Simulation summary

When Cr3Ge (Pm-3n) (-2% (001) biaxial strain) is calculated with DFT-r2SCAN, the mean density of states in a window of roughly ±0.2 eV centred on EF is 0.708 states/eV per atom, the strain-induced change in total energy is 16.68 meV/atom and the mean in-plane stress σ∥ (positive = tensile) is -11.81 GPa.